DFT results

1. an isolated pair of neutral V and Kr atoms, lowest electronic state found, positive if the Kr end is positive: scalar-relativistic r²SCAN dipole moment (0.25 Å apart) 0.46 D, dipole moment (0.3 Å apart) 0.74 D, dipole moment (0.35 Å apart) 1.49 D, dipole moment (0.4 Å apart) 1.40 D, dipole moment (0.45 Å apart) 2.27 D, dipole moment (0.5 Å apart) 2.52 D
2. gaseous BH2(OH)⁺, doublet, cation of: hydroxyborane: ωB97X-D3(BJ) Hirshfeld charge on the B atom 0.47 e, least positive Hirshfeld charge on one lone H on the central B 0.15 e, most positive Hirshfeld charge on one lone H on the central B 0.16 e, Hirshfeld charge on the hydroxo ligand 0.22 e, Hirshfeld spin population on the B atom 0.26, lowest Hirshfeld spin population on one lone H on the central B 0.25
3. splitting of Ru(CH3)(CO)* into co-products Ru(CH3)* and CO* on the (0001) face of ruthenium: harmonic transition-state theory on rev-vdW-DF2 (remark: this method missed its lab check on barriers) log10 of the forward rate constant in s⁻¹ (200 °C) 10.1, log10 of the forward rate constant in s⁻¹ (300 °C) 10.6, log10 of the forward rate constant in s⁻¹ (400 °C) 11.0, log10 of the backward rate constant in s⁻¹ (300 °C, per site at unit coverages) 8.9
4. diamond cubic Si in Fd-3m, N on Si's site, with the pure elements as reservoirs: HSE06 (remark: not checked against measurements) formation energy with Fermi level in mid gap 1.89 eV, most stable charge with Fermi level in mid gap 0.00 e, formation energy with Fermi level at valence band top (charge +1) 1.51 eV, formation energy with Fermi level at valence band top (charge 0) 1.89 eV, formation energy with Fermi level at valence band top (charge -1) 2.81 eV
5. bixbyite indium oxide in Ia-3, No. 206, Al_{In}, indium site of S6 point symmetry, uncharged defect: PBEsol (partly with r²SCAN force constants) + T-matrix and Boltzmann transport (remark: the same calculation in r2SCAN missed its lab check) lattice thermal conductivity at 300 K (1e17 defects/cm³) 12.8 W/(m K), lattice thermal conductivity at 300 K (1e18 defects/cm³) 12.8 W/(m K), lattice thermal conductivity at 300 K (1e19 defects/cm³) 12.7 W/(m K), lattice thermal conductivity at 300 K (1e20 defects/cm³) 12.1 W/(m K), lattice thermal conductivity at 300 K (1e21 defects/cm³) 9.08 W/(m K)
6. a-In–Ga–Zn–O with cation ratio In:Ga:Zn = 3:1:2, O atom (neighbours Zn at 1.79 Å (which has 3 O), In at 2.06 Å (5 O), In at 2.06 Å (5 O); 3.19 Å from the defect) at an O vacancy (charge +2; the missing O was bonded to 2 In, 1 Ga and 1 Zn; nearest metals In at 2.1 Å, In at 2.3 Å, Ga at 2.4 Å, Zn at 2.9 Å and Ga at 3.3 Å): LAK ΔSCF on r²SCAN geometries (remark: not checked against measurements; a learned potential made the glass; includes a lasting rearrangement of the glass; without the cell's charged background, about 0.2 eV higher per unit of positive charge) core-level O 1s binding-energy shift (relative to its element's mean in the defect-free film) 0.19 eV
7. free pair of neutral sulfur and cadmium atoms, lowest electronic state found, classical scattering, repulsive part of the potential, vs. center-of-mass energy: scalar-relativistic MP2 (remark: not checked against measurements) momentum-transfer cross section (at 100 eV) 3.84 Å², momentum-transfer cross section (at 300 eV) 2.38 Å², momentum-transfer cross section (at 1000 eV) 1.27 Å², momentum-transfer cross section (at 3000 eV) 0.614 Å²
8. amorphous GaZnO_x (Ga/Zn = 1/1), Zn atom (neighbours O at 1.96, 1.97, 1.99 and 2.01 Å; nearest metal Zn at 2.86 Å; 5.09 Å from the defect) at an O vacancy (charge +1; the missing O was bonded to 1 Ga and 3 Zn; nearest metals Ga at 1.9 Å, Zn at 2.5 Å, Zn at 2.6 Å, Zn at 2.7 Å and Ga at 3.6 Å): LAK on r²SCAN geometries (remark: not checked against measurements; a learned potential made the glass; the isotropic part lacks core polarization; this form is never the stable one in HSE06) isotropic ⁶⁷Zn hyperfine coupling 7.7 MHz, principal ⁶⁷Zn hyperfine value (smallest in size) 7.1 MHz, principal ⁶⁷Zn hyperfine value (middle in size) 7.3 MHz, principal ⁶⁷Zn hyperfine value (largest in size) 8.8 MHz
9. breaking of the Ga-As bond in a cluster model of GaAs, GaCl2(H2O)-AsH2, on reaction with OH⁻ in the aqueous phase, 3 further explicit waters, etchant at 1 mol/L, an alternative to the lowest path found, hydrolysis: PBE0-D3(BJ)/SMD//B3LYP-D4 (remark: this method missed its lab check; the metal has fewer neighbors than in many solids, so may react far more easily than its film; the metal may hold too few waters; ωB97M-V's barriers on metals are below measured ones) Gibbs energy barrier at 25 °C (largest rise from the reactants or any minimum reached first) 133.4 kJ/mol
10. reaction 1/2 [Cu(Me-amd)]2(g) + [AlCl3]2(g) + 5/2 H2(g) → CuAl2(s) + CH3CHNCH3(g) + HCN(g) + 6 HCl(g), Me-amd: N,N'-dimethylacetamidinate: optB88-vdW//rev-vdW-DF2 (remark: this method missed its lab check, putting depositions too far uphill) electronic reaction energy 8.75 eV, reaction free energy with each gas at 1 bar (200 °C) 5.52 eV, reaction free energy with each gas at 1 bar (300 °C) 4.90 eV, reaction free energy with each gas at 1 bar (400 °C) 4.29 eV
11. zincite (zinc oxide), Mo_{Zn}, atoms exchanged with reservoirs of the pure elements: r²SCAN with HSE06 band edges (remark: an unsure finite-size correction; not checked against measurements) formation energy with Fermi level in mid gap -0.30 eV, most stable charge with Fermi level in mid gap 3 e
12. pristine Cu(111), reaction C8H17S* → C8H16 + SH* at a full inhibitor layer of 1-octanethiol (bound by OctSH → C8H17S* + ½ H2; 6.1 per nm²), supercell area of 1.48 nm²: r²SCAN+rVV10 (remark: this method missed its lab check on layers' densities and losses) reaction energy (to the separated products) 2.15 eV
13. the gas-phase dissociation InMe(AsH3) → In(AsH3) + CH3: CCSD(T)//ωB97X-D3(BJ) (remark: not checked against measurements) bond dissociation energy at 0 K 2.32 eV
14. Be-substituted rocksalt MgO (2 Be_Mg per 16-f.u. cell), fully strained (111) epitaxial film on TiN, one quasi-random configuration, SG P1: r²SCAN+rVV10 (remark: not checked against measurements) mean bond length of Be 1.620 Å, shortest bond of Be 1.588 Å, effective coordination number of Be 3, largest displacement of Be from its ideal site 0.83 Å, mean bond length of Mg 2.097 Å, shortest bond of Mg 1.993 Å
15. self-trapped holes (a peroxide at charge +2) in amorphous In-Zn oxide (In:Zn = 2:1), on atoms within a few Å of an O site at the top of the valence band, originally bonded to Zn at 1.88 Å, Zn at 1.90 Å, In at 2.05 Å: HISS (remark: a learned potential made the glass; not checked against measurements, and a related check on crystals missed; one site in one model) transition level below conduction band (+2/0) 1.53 eV, transition level above valence band (+2/0) 1.25 eV
16. free pair of neutral manganese and hafnium atoms, lowest-energy state found, zero impact parameter, as a function of c.m. collision energy: scalar-relativistic CCSD(T) (remark: not checked against measurements) distance of closest approach (at 300 eV) 0.834 Å